DFT results

crystal, system, method, remark, result
gas-phase reaction NbCl5(thf) → NbCl5 + THF, thf: tetrahydrofuran, r2SCAN-D4//PBE0-D3(BJ), not checked against measurements, bond dissociation enthalpy at 298 K 88.6 kJ/mol
gas-phase reaction Ti(OMe)4(NH3) → Ti(OMe)4 + NH3, -, CCSD(T)//PBE0-D3(BJ), not checked against measurements, bond dissociation enthalpy at 298 K 49.6 kJ/mol
gas-phase reaction SiH3(NEt2) → SiH3 + NEt2, -, r2SCAN-D4//PBE0-D3(BJ), not checked against measurements, bond dissociation enthalpy at 298 K 331.2 kJ/mol
the gas-phase reaction WF4 → WF3 + F, -, PBE0-D3(BJ), -, bond dissociation enthalpy at 298 K 491.3 kJ/mol; reaction entropy at 298 K and 1 bar 146 J/(mol K)